First-principles data

W4Mo3 (space group Fmmm, No. 69) / LAK / calculated band gap 0.00 eV
SiH (space group P-3m1, No. 164) / r2SCAN+D3(BJ) / calculated band gap 2.26 eV
GeTe, sheet / PBEsol / calculated band gap 0.65 eV
NiTa2O6 (space group P-1, No. 2), +2% biaxial strain in the (001) plane / PBEsol0 / calculated band gap 4.92 eV